1. Pb4Hf3RuO12 in P4/mmm: r2SCAN volumetric mass density 10.14 g cm⁻³, average nearest-neighbour interatomic distance 2.192 Å, lattice constant a 4.077 Å, unit-cell edge length c 16.33 Å, mean bond length between the Pb site and its 12 nearest neighbours 2.884 Å
2. Ba2Na2Te2Se in C2/m: HSE06 volumetric mass density 4.103 g cm⁻³, average nearest-neighbour interatomic distance 3.009 Å, lattice constant a 16.17 Å, cell length b 4.941 Å, unit-cell edge length c 7.111 Å, conventional unit-cell parameter β 111.1 °
3. Sr2CaBr6 in C2/m: HSE06+D3 volumetric mass density 3.701 g cm⁻³, average nearest-neighbour interatomic distance 2.971 Å, lattice constant a 17.50 Å, cell length b 4.538 Å, unit-cell edge length c 7.853 Å, conventional unit-cell parameter β 91.51 °
4. Mg2CdGeS4 in Cm: rev-vdW-DF2 volumetric mass density 3.946 g cm⁻³, average nearest-neighbour interatomic distance 2.563 Å, lattice constant a 5.335 Å, cell length b 5.329 Å, unit-cell edge length c 10.71 Å, conventional unit-cell parameter β 90.11 °
5. Fe8Co4PbGe3 in P-43m: r2SCAN volumetric mass density 9.414 g cm⁻³, average nearest-neighbour interatomic distance 2.466 Å, lattice constant a 5.803 Å, mean bond length between the Pb site and its 8 nearest neighbours 2.604 Å
6. Cs2MnF2I4 in I4/mmm: r2SCAN volumetric mass density 4.092 g cm⁻³, average nearest-neighbour interatomic distance 2.695 Å
7. BaInTe2F in P4/mmm: r2SCAN volumetric mass density 5.800 g cm⁻³, average nearest-neighbour interatomic distance 2.787 Å, lattice constant a 5.812 Å, unit-cell edge length c 4.461 Å, mean bond length between the In site and its 2 nearest neighbours 2.231 Å
8. Pt4Ni in I4/mmm: r2SCAN volumetric mass density 19.27 g cm⁻³, average nearest-neighbour interatomic distance 2.660 Å, lattice constant a 2.753 Å, unit-cell edge length c 19.07 Å, mean bond length between the Pt site and its 12 nearest neighbours 2.758 Å
9. Y3As2Bi in P-3m1, P-3m1 configuration, 17% heteroatomic pairs: r2SCAN volumetric mass density 6.463 g cm⁻³, average nearest-neighbour interatomic distance 2.965 Å, lattice constant a 4.209 Å, unit-cell edge length c 20.95 Å
10. ordered Sr0.5Ca0.5RuO3 in P4/mmm: r2SCAN volumetric mass density 5.871 g cm⁻³, average nearest-neighbour interatomic distance 2.120 Å, lattice constant a 5.538 Å, unit-cell edge length c 3.927 Å, mean bond length between the Ru site and its 6 nearest neighbours 1.960 Å
11. Zr4RhGa in P4/mcc: r2SCAN volumetric mass density 7.380 g cm⁻³, average nearest-neighbour interatomic distance 2.788 Å, lattice constant a 6.639 Å, unit-cell edge length c 5.488 Å, mean bond length between the Rh site and its 10 nearest neighbours 2.797 Å
12. Na5InF8 in R-3m, input structure in space group C2/m: HSE06 volumetric mass density 3.005 g cm⁻³, average nearest-neighbour interatomic distance 2.138 Å, lattice constant a 6.607 Å, unit-cell edge length c 16.74 Å, minimum pair distance r_min around In sites 2.092 Å
13. TaSiNi12Ga2 in I4/mmm: r2SCAN volumetric mass density 9.803 g cm⁻³, average nearest-neighbour interatomic distance 2.472 Å, lattice constant a 5.048 Å, unit-cell edge length c 13.99 Å, mean bond length between the Si site and its 12 nearest neighbours 2.478 Å
14. K5H4Cl in R-3m: r2SCAN volumetric mass density 1.594 g cm⁻³, average nearest-neighbour interatomic distance 2.884 Å, lattice constant a 4.103 Å, unit-cell edge length c 50.36 Å, mean bond length between the Cl site and its 6 nearest neighbours 3.074 Å
15. ordered Ga0.5In0.5S in R-3m: r2SCAN volumetric mass density 4.931 g cm⁻³, average nearest-neighbour interatomic distance 2.649 Å, lattice constant a 3.605 Å, unit-cell edge length c 22.32 Å, mean bond length between the Ga site and its 6 nearest neighbours 2.480 Å
16. BaAuSn in Pnma: PBEsol volumetric mass density 9.112 g cm⁻³, average nearest-neighbour interatomic distance 3.013 Å, lattice constant a 8.259 Å, cell length b 4.979 Å, unit-cell edge length c 8.031 Å, minimum pair distance r_min around Au sites 2.851 Å
17. SrMg2AgSi in I4mm: PBEsol volumetric mass density 3.926 g cm⁻³, average nearest-neighbour interatomic distance 2.768 Å, lattice constant a 4.415 Å, unit-cell edge length c 11.81 Å, mean bond length between the Sr site and its 16 nearest neighbours 3.528 Å
18. Ni2Co3Ru5 in Amm2, Amm2 configuration, 30% heteroatomic pairs: PBEsol volumetric mass density 11.10 g cm⁻³, average nearest-neighbour interatomic distance 2.513 Å, lattice constant a 3.670 Å, cell length b 3.671 Å, unit-cell edge length c 17.75 Å
19. Li2SnSTe2 in P3m1: PBEsol volumetric mass density 5.097 g cm⁻³, average nearest-neighbour interatomic distance 2.787 Å, lattice constant a 3.871 Å, unit-cell edge length c 10.54 Å, mean bond length between the Li site and its 6 nearest neighbours 2.850 Å
20. Zn4SnTe5 in Imm2: r2SCAN volumetric mass density 5.399 g cm⁻³, average nearest-neighbour interatomic distance 2.687 Å, lattice constant a 4.339 Å, cell length b 23.36 Å, unit-cell edge length c 6.181 Å, mean bond length between the Zn site and its 4 nearest neighbours 2.662 Å
21. CdCu3O4 in Pm-3n: r2SCAN volumetric mass density 7.138 g cm⁻³, average nearest-neighbour interatomic distance 2.017 Å, lattice constant a 5.548 Å, mean bond length between the Cd site and its 8 nearest neighbours 2.402 Å
22. Mn2Co21B6 in Fm-3m, -1.5% biaxial strain parallel to (001): PBEsol volumetric mass density 8.807 g cm⁻³, average nearest-neighbour interatomic distance 2.063 Å, shortest Mn–X distance (X in the first shell) 2.301 Å, maximum first-shell bond length around manganese 2.301 Å, strain perpendicular to the (001) plane 1.363 %
23. FeAu12In3 in P4/mmm: r2SCAN volumetric mass density 15.96 g cm⁻³, average nearest-neighbour interatomic distance 2.908 Å, lattice constant a 4.183 Å, unit-cell edge length c 16.43 Å, mean bond length between the Au site and its 12 nearest neighbours 2.941 Å
24. Fe2Cu3Ge in P6_3/mmc: r2SCAN volumetric mass density 8.320 g cm⁻³, average nearest-neighbour interatomic distance 2.464 Å, lattice constant a 4.761 Å, unit-cell edge length c 7.624 Å, mean bond length between the Fe site and its 16 nearest neighbours 2.801 Å
25. Sn7SSe5Te in R3m: r2SCAN volumetric mass density 5.852 g cm⁻³, average nearest-neighbour interatomic distance 2.892 Å, lattice constant a 4.255 Å, unit-cell edge length c 75.22 Å, d_avg (Sn site to first-shell neighbours) 3.029 Å
26. KNbI5Cl in P1: PBEsol volumetric mass density 4.287 g cm⁻³, average nearest-neighbour interatomic distance 2.696 Å, lattice constant a 7.017 Å, cell length b 7.336 Å, unit-cell edge length c 7.517 Å, mean bond length between the K site and its 11 nearest neighbours 3.775 Å
27. HfFe2Al in Fm-3m, uniaxial strain ∥ [110]: +2%: PBEsol volumetric mass density 9.895 g cm⁻³, average nearest-neighbour interatomic distance 2.563 Å, shortest Hf–X distance (X in the first shell) 2.569 Å, maximum first-shell bond length around hafnium 2.603 Å, strain averaged over the two transverse directions -0.502 %
28. C16H16N2Se4 in P-1: r2SCAN+D3(BJ) volumetric mass density 2.176 g cm⁻³, average nearest-neighbour interatomic distance 1.216 Å, lattice constant a 6.091 Å, cell length b 7.929 Å, unit-cell edge length c 9.319 Å, d_avg (Se site to first-shell neighbours) 1.875 Å
29. LuAsSb in P4/nmm: PBEsol volumetric mass density 8.910 g cm⁻³, average nearest-neighbour interatomic distance 2.824 Å, lattice constant a 4.128 Å, unit-cell edge length c 8.131 Å, mean bond length between the Lu site and its 9 nearest neighbours 3.074 Å
30. AgAuGa2Se8 in P-1: r2SCAN volumetric mass density 6.609 g cm⁻³, average nearest-neighbour interatomic distance 2.474 Å, lattice constant a 6.296 Å, cell length b 6.513 Å, unit-cell edge length c 7.662 Å, d_avg (Se site to first-shell neighbours) 2.790 Å
31. MgLa2Cu3Al4 in P-4m2: r2SCAN volumetric mass density 5.020 g cm⁻³, average nearest-neighbour interatomic distance 2.675 Å, lattice constant a 4.307 Å, unit-cell edge length c 10.71 Å, d_avg (Cu site to first-shell neighbours) 2.555 Å
32. CoNi2Ag3Sn6 in Pm: PBEsol volumetric mass density 8.836 g cm⁻³, average nearest-neighbour interatomic distance 2.720 Å, lattice constant a 7.330 Å, cell length b 3.067 Å, unit-cell edge length c 10.48 Å, conventional unit-cell parameter β 104.8 °